compound; symmetry; functional; result
RbMnPaO5; Cc; r2SCAN+U shifted to the HSE06 gap; "computed absorption onset energy minus bandgap 0.12 eV; direct optical absorption onset E_onset at 10 μm⁻¹ 2.42 eV; α_direct at λ = 589 nm 0.00 per μm; ideal PCE at 0.5 μm absorber thickness (direct transitions only) 15.1 %"
Pd8In2P; P4/mmm; r²SCAN; "lightness (L*) 84; CIELAB a* (+ red, − green) 0.00; b* 6; chroma C* 6"
PdTe4; Pmna; r2SCAN+rVV10; "orbital-resolved DOS at EF for Pd 4d (eV⁻¹ per Pd atom) 0.23; orbital-resolved DOS at EF for Te 5s (eV⁻¹ per Te atom) 0.019; orbital-resolved DOS at EF for Te 5p (eV⁻¹ per Te atom) 0.38"
NaMgMnCl6; C2/c; r2SCAN+U; net magnetization 0.44 μ_B/atom